SrAuSn intermetallic (P-6m2) / r²SCAN / calculated VBM–CBM gap 0.00 eV
Rb₃Re₂OBr₁₀ (I4/mmm) / HSE06 / calculated VBM–CBM gap 1.07 eV